Computed values

DFT-r2SCAN gives Zr7TiCo4 [P1] (middle pair) a minimum Ti–Ti separation of 3.616 Å. DFT-r2SCAN gives Sc4InGaN2(11-20) surface [P-6m2] (6.4 Å thick layer) a computed Eg of 0.00 eV. MACE-MPA-0 (machine-learned potential) predicts that Ti3Fe [C2/m] has a volume per atom of 14.8 A^3/atom. optB86b-vdW gives YAgSe2(11-20) surface [P-3m1] (12.1 Å thick layer) (remark: doubtful: it includes the strain energy of another functional's geometry) a surface energy of 0.79 J/m². DFT-HSE06 predicts that antimony incorporated on the tin sublattice in CaLaPt4Sn2 [P-6m2] (1 in every 8 substituted) has a mean density of states in a window of roughly ±0.4 eV centred on EF of 0.405 states/eV per atom. DFT-r2SCAN gives Mg3La2Co2(100) surface [C2/m] (5.0 Å thick layer) a surface energy of 0.69 J/m². DFT-r2SCAN predicts that Ga substituting for B in Sc2Rh5B2Si [P4/mbm] (1 in 8) has a mean density of states in a window of roughly ±0.4 eV centred on EF of 0.262 states/eV per atom. rVV10 gives SrZrO3(001) surface [C2/c] (11.1 Å thick layer) a valence band maximum below the vacuum level of 5.46 eV. DFT-PBEsol predicts that EuGa2Al2 [I4/mmm] has a mean density of states in a window of roughly ±0.2 eV centred on EF of 0.454 states/eV per atom, an electron spin polarization in an energy window around EF of 25.50 % and a maximum local spin moment of 6.803 μB. DFT-PBEsol gives Ta2W6NbMo [Amm2] a compression modulus of 281 GPa. SCAN predicts that La2P2SeS [Pnma] has a computed Eg of 0.66 eV. DFT-r2SCAN predicts that BaAuGa2(11-20) surface [R-3m] (8.8 Å thick layer) has a surface energy of 0.64 J/m². OFR2 predicts that manganese incorporated on the cadmium sublattice in CdSe [Fm-3m] (1 in every 16 substituted) has a mean density of states in a window of roughly ±0.4 eV centred on EF of 0.169 states/eV per atom, an electron spin polarization in an energy window around EF of 42.99 %, a net spin magnetisation per cell of 4.804 μB and a maximum local spin moment of 4.222 μB. HSE12s gives a neutral nitrogen vacancy (site 2 of 4) in Zr2MoN3 [C2/m] (36-atom simulation cell) a mean density of states in a window of roughly ±0.4 eV centred on EF of 0.243 states/eV per atom. DFT-r2SCAN predicts that neutral copper in an interstitial position in MnAt2 [C2/m] (36-atom simulation cell) (remark: doubtful) has a net spin magnetisation per cell of 0.000 μB and a maximum local spin moment of 4.623 μB. DFT-HSE06 gives Al substituting for Si in hexagonal WSi2 [P6222] (1 in 18) a ΔE_sub of -0.33 eV.